Calculated properties

We ran PET-OMat-S (machine-learned potential) on Ti6FeTeS (space group P-6) and found that its lowest optical phonon at the zone centre (negative if imaginary) is 107.1 cm⁻¹. We ran EAM (force field) on Fe3Co2Ni (space group Cmmm) (remark: doubtful: it relaxed to a cell whose proportions differ from the given one's by over 8%) and found that its lowest optical phonon at the zone centre (negative if imaginary) is 62.61 cm⁻¹. We ran MACE-MPA-0 (machine-learned potential) on ZrCoBi (space group F-43m) and found that its lowest optical phonon at the zone centre (negative if imaginary) is 182.3 cm⁻¹. When CuPt-ordered InP0.5As0.5 (biaxial ε∥ = +2%, (0001) plane) is calculated with GFN1-xTB (tight binding), the lowest optical phonon at the zone centre (negative if imaginary) is 31.45 cm⁻¹. When Ti4ZrN5 (space group R-3m) is calculated with PET-OMat-S (machine-learned potential), the lowest optical phonon at the zone centre (negative if imaginary) is 116.1 cm⁻¹. When ordered Ge2.5Si0.5N4 (space group R-3m) is calculated with DFT (PBEsol), the lowest optical phonon at the zone centre (negative if imaginary) is 149.2 cm⁻¹, the mean electronic relative permittivity is 6.552, the long-wavelength refractive index (mean over directions) is 2.560 and the birefringence (extraordinary less ordinary index) is -0.020. When ordered Mg0.25Zn0.75O (space group I-42m) ((001) in-plane biaxial strain of +1.5%, no out-of-plane cell relaxation) is calculated with DFT (PBE), the lowest optical phonon at the zone centre (negative if imaginary) is 138.7 cm⁻¹. When Li2CdSiSe4 (space group I-4) is calculated with MACE-MPA-0 (machine-learned potential), the lowest optical phonon at the zone centre (negative if imaginary) is 58.57 cm⁻¹. We ran DFT (PBEsol) on CdCuO2 (space group P-4m2) and found that its lowest optical phonon at the zone centre (negative if imaginary) is 137.1 cm⁻¹. We ran PET-OMat-S (machine-learned potential) on YRu2Si2 (space group I4/mmm) and found that its lowest optical phonon at the zone centre (negative if imaginary) is 135.5 cm⁻¹. When a sheet of silicon is calculated with GFN1-xTB (tight binding), the lowest optical phonon at the zone centre (negative if imaginary) is -104.1 cm⁻¹. We ran PET-OMat-S (machine-learned potential) on AuCuSn8 (space group C222) and found that its lowest optical phonon at the zone centre (negative if imaginary) is 35.33 cm⁻¹.